Formula & Space group & Case & Method & Substitution energy [eV] \\
\hline
MgHfIr2 & P4/mmm & Cd substituting for Mg, 1 in 8 & SevenNet-0+D3(BJ) (machine-learned potential) & 1.00 \\